Computed values

monoclinic BaGa2O4 in Cc, monoclinic | MACE-MPA-0 (machine-learned potential) (remark: without LO-TO splitting) | maximum zone-center phonon frequency (no LO-TO splitting) 740 cm^-1
Mo2SeTe3 in P3m1, +1.2% biaxial strain in the (0001) plane | rev-vdW-DF2 | out-of-plane strain normal to (0001) -0.596 %
orthorhombic HgGa2S4 in Aem2, orthorhombic | PBEsol | heat of formation -0.6 eV atom⁻¹
orthorhombic DyV2B2 in Fddd, orthorhombic | PBE | unit cell dimension a 6.683 Å | lattice constant b 9.272 Å | unit-cell edge length c 9.335 Å
zinc-blende AlN | r2SCAN | modulus of rigidity (Hill average) 134.0 GPa | Hill-averaged Young's modulus 332.1 GPa | c11 311.4 GPa | c12 163.3 GPa | c44 199.1 GPa; vs experimental value: AlN (P63mc): shear modulus = 127 GPa (ceramic, hot pressed, 1% porosity), Young's modulus = 310 GPa (ceramic, 99.8% purity)
cubic Rb4HfSe4 in P-43m, cubic | MACE-MPA-0 (machine-learned potential) | lowest Γ-point phonon frequency excluding acoustic modes (imaginary reported as negative) 34.46 cm^-1
monoclinic Co2AgAl3 in Cm, monoclinic, at 3 GPa | SevenNet-0 (machine-learned potential) | cell volume per atom 13 Å^3/atom
WMoS3Te, atomically thin sheet | PBEsol | calculated energy gap 1.6 eV
SnSi6C7 in R3m, +2% biaxial strain in the (0001) plane, other dimensions held | PBEsol | effective mass of electrons 0.39 m_0
WZrS4 in P-6m2 | LDA | c44 10.87 GPa
orthorhombic InAl5Sb2As4 in Pmm2, orthorhombic | SevenNet-l3i5 (machine-learned potential) | bulk modulus 57 GPa
orthorhombic ordered NbAs0.5P0.5 in Imm2, orthorhombic | LDA | density of states within about 0.2 eV of the Fermi energy 0.171 states/eV per atom